First-principles data

BaIn2Mg2Sc in #164 | r2SCAN meta-GGA | electronic DOS in a window of about ±0.2 eV centered on the Fermi energy 0.566 states/eV per atom | direction-averaged Drude plasma frequency 3.170 eV | ħω_p,ab 3.572 eV | c-axis unscreened plasma energy 2.153 eV | direction-averaged ρλ 22.16 10⁻¹⁶ Ω m² | basal-plane resistivity scaling figure of merit (ρ_0λ) 17.73 10⁻¹⁶ Ω m²
SrRuRhSi2 in I-4m2 | MS-PBEl | electronic DOS in a window of about ±0.2 eV centered on the Fermi energy 0.442 states/eV per atom
MgZr2Al in I4/mmm | TM | electronic DOS in a window of about ±0.2 eV centered on the Fermi energy 0.947 states/eV per atom | average electron speed at the Fermi level 3.451 10⁵ m/s
Si3Sn in #160, lattice fixed to that of GeSi3 | DFT (PBEsol) | electronic DOS in a window of about ±0.2 eV centered on the Fermi energy 0.122 states/eV per atom
InTe in Fm-3m | HSE06 hybrid DFT | electronic DOS in a window of about ±0.2 eV centered on the Fermi energy 0.470 states/eV per atom | average electron speed at the Fermi level 9.645 10⁵ m/s
Al2CuRu in #8 | DFT (PBEsol) | electronic DOS in a window of about ±0.2 eV centered on the Fermi energy 0.184 states/eV per atom | average electron speed at the Fermi level 6.464 10⁵ m/s | shear modulus (VRH average) 57.31 GPa | VRH Young's modulus 153.7 GPa | direction-averaged Drude plasma frequency 4.013 eV | direction-averaged ρλ 20.99 10⁻¹⁶ Ω m²
HfOZr in #156 | DFT (PBEsol) | electronic DOS in a window of about ±0.2 eV centered on the Fermi energy 0.294 states/eV per atom | average electron speed at the Fermi level 5.175 10⁵ m/s | shear modulus (VRH average) 100.0 GPa | VRH Young's modulus 253.6 GPa | stiffness matrix element C11 321.4 GPa | stiffness matrix element C12 99.60 GPa
Pd2Pt in #63, uniaxial [001] strain of -3% | LDA (VWN) | electronic DOS in a window of about ±0.2 eV centered on the Fermi energy 1.903 states/eV per atom